First-principles data

| Compound | Case | Functional | Remark | r_max(C–N), adsorbate-internal bonds [angstrom] | Ni–Cl bond length in the adsorbate [angstrom] |
|---|---|---|---|---|---|
| Ni(tmeda)(C2H4)Cl adsorbed on Al-terminated Ni2Al3(10-11) | tmeda: tetramethylethylenediamine | rev-vdW-DF2 | some starts fell apart, so it may be short-lived | 1.50 | 2.57 |